Compound & Symmetry & Case & Theory & Refractive index at 589 nm (for photon energies below the direct gap) & Birefringence at 589 nm (if below the direct band gap) \\
\hline
rhombohedral KPd$_3$Br$_7$ & R3 & gap: HSE06, wavelength: 589, thickness: 500 & r2SCAN+rVV10 with independent particles and HSE06's gap, at 589 nm & 3.30 & 0.529 \\